With r2SCAN+rVV10, we obtain for Mn2CoSn (F-43m) a density of states within about 0.2 eV of the Fermi level of 0.321 states/eV per atom, a mean Fermi velocity of 5.693 10⁵ m/s, a spin polarisation near the Fermi level of 1.31 % and a largest spin moment on one atom of 3.804 μB.

Calculations on NiAs-type NiS with PBE+D2 yield a density of states within about 0.2 eV of the Fermi level of 0.640 states/eV per atom.

Calculations on Al4C2Ge (R3m) with SCAN yield a density of states within about 0.2 eV of the Fermi level of 0.245 states/eV per atom.

With GGA-PBEsol, we obtain for InAs (P4/mmm) a density of states within about 0.2 eV of the Fermi level of 0.510 states/eV per atom and a mean Fermi velocity of 10.95 10⁵ m/s.

With PBE+SOC, we obtain for CsCl-type LiAu (Pm-3m) a density of states within about 0.2 eV of the Fermi level of 0.231 states/eV per atom and a mean Fermi velocity of 11.06 10⁵ m/s.

With GGA-PBE, we obtain for MnFeAs (P-62m) (+1.5% biaxial strain parallel to (10-10), zero out-of-plane strain) (remark: doubtful) a density of states within about 0.2 eV of the Fermi level of 0.445 states/eV per atom, a spin polarisation near the Fermi level of -10.91 % and an energy relative to the unstrained cell of 6.185 meV/atom.

Calculations on MnFe2Ni (C2/m) (under biaxial strain of +2% in the (001) plane) with GGA-PBEsol (remark: doubtful) yield a density of states within about 0.2 eV of the Fermi level of 1.464 states/eV per atom, a mean Fermi velocity of 2.381 10⁵ m/s, a spin polarisation near the Fermi level of -10.96 %, a largest spin moment on one atom of 1.665 μB, an energy relative to the unstrained cell of 6.625 meV/atom and a mean in-plane stress, positive in tension of 5.077 GPa.

Calculations on Na2NBr (P-6m2) with GGA-PBEsol yield a density of states within about 0.2 eV of the Fermi level of 0.284 states/eV per atom.